Computed values

monoclinic EuAg3MgIr3(SO4)8(100) surface [C2/m, monoclinic] | DFT-r2SCAN | work function 6.2 eV